DFT results

PBE+U predicts that CaCuMnF6 (space group P-31c, #163) has a lattice constant a of 5.433 Å and a lattice constant c of 9.800 Å. PET-MAD-S 1.6 (machine-learned potential) predicts that Ga2AlNAs2 (space group P3m1) has a lowest optical phonon at the zone centre (negative if imaginary) of 59.17 cm⁻¹. DFT-r2SCAN predicts that VWS4 (space group P-3m1) has a density of states within about 0.4 eV of the Fermi level of 0.116 states/eV per atom, a spin polarisation near the Fermi level of -30.82 % and a largest spin moment on one atom of 0.963 μB. DFT-PBEsol gives BaZrPI (space group R3m, #160) ((10-10)-plane biaxial strain: -2.4%) a lattice constant a of 4.121 Å, a lattice constant c of 23.03 Å, a density of 5.830 g/cm³, a mean distance to the nearest neighbour of 2.812 Å, a shortest distance from I to its first shell of neighbours of 3.073 Å and a longest distance from I to its first shell of neighbours of 3.124 Å. MS2 predicts that TaNb4CrN6 (space group P3m1, #156) (+1.6% strain applied along the [11-20] axis) has a density of states within about 0.4 eV of the Fermi level of 0.284 states/eV per atom. DFT-PBEsol predicts that zinc-blende AlAs (space group F-43m) (at 3 GPa) has a static permittivity of 11.2. As measured, AlAs (zincblende, F-43m) at ambient pressure has a static permittivity of 10.1 (300 K). DFT-HSE06 gives Au3Cu5O4 (space group C2) a theoretical smallest direct gap of 1.603 eV. HSE06@PBE predicts that In4S5Se (space group C2) (-0.5% uniaxial strain along [100]) (remark: doubtful: the step to a band edge, which was taken from another method's bands, may not hold here) has a theoretical band gap of 1.32 eV. WC gives fluorite-type Al2Cu ((111)-plane biaxial strain: -0.5%) a density of states within about 0.2 eV of the Fermi level of 0.280 states/eV per atom and a mean Fermi velocity of 11.27 10⁵ m/s. PET-OMAD-S (machine-learned potential) gives zinc silicon nitride (space group R3m, #160) (remark: without LO-TO splitting) a top optical phonon of 1005 cm-1. DFT-PBEsol predicts that Ti3NbCo8 (space group R3m, #160) ((11-20)-plane biaxial strain: +1.5%) (remark: doubtful) has a mean distance to the nearest neighbour of 2.448 Å and a shortest distance from Nb to its first shell of neighbours of 2.703 Å. PBE+rVV10L gives low quartz (silica) (remark: doubtful: it includes the strain energy of another functional's geometry) an energy relative to the I4/mmm structure of -26.78 meV/atom.